formula	system	functional	remark	result
amorphous InZnO_x (In/Zn = 5/1)	In atom (bonded to 5 O; 2.43 Å from the defect) at an O vacancy with one H 3.7 Å away (charge -1; as H on metal; the missing O was bonded to 3 In; the metals nearest to the vacant site are In at 1.9 Å, In at 2.0 Å, In at 2.4 Å, In at 2.7 Å and Zn at 4.0 Å)	r2SCAN	such values missed their lab check, which had only other elements; a learned potential made the glass; the structure isn't a minimum in HSE06; it may ionize in a larger cell; metals trap two of the electrons, and in HSE06 such forms are almost never as stable as charge +1	¹¹⁵In quadrupole coupling C_Q (eQV_zz/h) 259 MHz; asymmetry η_Q of the quadrupole coupling tensor 0.42
amorphous InGaO_x (In/Ga = 2/1)	In atom (bonded to 5 O at 2.02 to 2.28 Å), defect-free, quenched sample 6	r2SCAN with semicore states	such values missed their lab check, which had only other elements; a learned potential made the glass	¹¹⁵In quadrupole coupling C_Q (eQV_zz/h) -107 MHz
amorphous oxide with a metal composition of In:Ga:Zn = 3:2:1	In atom (bonded to 6 O; 3.93 Å from the defect) at interstitial H (charge -1; as a hydroxyl; nearest metals Ga at 2.4 Å, Ga at 2.5 Å, Zn at 2.5 Å, In at 2.7 Å and In at 2.7 Å)	r2SCAN	such values missed their lab check, which had only other elements; a learned potential made the glass; it may ionize in a larger cell; metals trap two of the electrons, and in HSE06 such forms are almost never as stable as charge +1	¹¹⁵In quadrupole coupling C_Q (eQV_zz/h) 110 MHz; asymmetry η_Q of the quadrupole coupling tensor 0.55
amorphous oxide with a metal composition of In:Ga:Zn = 2:1:3	In atom (neighbours O at 2.06, 2.09, 2.12, 2.19 and 2.44 Å; nearest metal Ga at 3.40 Å; 2.34 Å from the defect) at an O vacancy (charge +2; the missing O was bonded to 2 In and 2 Zn; nearest metals In at 2.3 Å, In at 2.6 Å, Zn at 2.7 Å, Zn at 3.0 Å and Zn at 3.1 Å)	HSE06 on r2SCAN geometries	such values missed their lab check, which had only other elements; a learned potential made the glass; the sign means little, as η is near 1	¹¹⁵In quadrupole coupling C_Q (eQV_zz/h) -152 MHz; asymmetry η_Q of the quadrupole coupling tensor 0.96
amorphous InZnO_x (In/Zn = 1/2)	In atom (bonded to 5 O at 2.04 to 2.28 Å), defect-free, quenched sample 5	LAK on r2SCAN geometries	such values missed their lab check, which had only other elements; a learned potential made the glass; the sign means little, as η is near 1	¹¹⁵In quadrupole coupling C_Q (eQV_zz/h) -284 MHz